DFT results

With RPBE ΔSCF on r²SCAN+rVV10 geometries, we obtain for a surface W atom (bonded to H and 10 W, and to Si of the adsorbate; level with the adsorbate-free surface's top heavy atom; one of 2 alike) beside the adsorbed product of the step SiH2* → SiH* + H* (earlier: SiH4 dissociates at its bond to H, then the fragment gives H to the face) on adsorbate-free W(110) (coverage 0.88 per nm²) (remark: its lab check passed, but had no case like this; the product may have lower forms) a core-level W 4f7/2 binding energy (from the Fermi level, calibrated to one measured line) of 31.13 eV and a core-level W 4f7/2 binding-energy shift (relative to the substrate's own line) of -0.26 eV.